{"compound": "Co3Se4 (tricobalt tetraselenide)", "space_group": "I41/amd", "method": "SCAN+rVV10", "density of states within about 0.4 eV of the Fermi level [states/eV per atom]": 0.719}
{"compound": "Y3Cu2Al", "space_group": "P4/mmm", "system": "neutral Cu-on-Al antisite, 24-atom cell", "method": "r2SCAN", "mean outward shift of the defect site's first shell of neighbours [Å]": -0.020, "largest shift of a host atom [Å]": 0.043}